Calculations on Ga2 La1 Pd1 Si1 in I4mm, No. 107 with PET-MAD-S 1.6 (machine-learned potential) yield an elastic constant C44 of 51.67 GPa, a Poisson's ratio (Hill average) of 0.282, a longitudinal speed of sound in a polycrystal of 4.452 km/s, a transverse speed of sound in a polycrystal of 2.451 km/s and an elastic Debye temperature of 303.3 K.
Calculations on NiZrO3 in R-3 (+1.5% biaxial strain in the (10-10) plane, other dimensions held) with r2SCAN yield a net moment of 0.40 μB per atom.
Calculations on ordered ZnS0.5Se0.5 in R3m, No. 160 with PET-MAD-S 1.6 (machine-learned potential) yield a volume of 21.1 Å³ per atom.
Calculations on Cd1 Se1 Te1 Zn1 in I2_12_12_1, No. 24 with PBEsol yield a volume of 27.9 Å³ per atom.